{"formula": "orthorhombic SrPd₂Al₃", "sg": "Cmcm", "xc": "DFT-r2SCAN", "nearest-neighbour bond length d(Pd–Al) [Å]": 2.52, "nearest-neighbour bond length d(Sr–Al) [Å]": 3.31}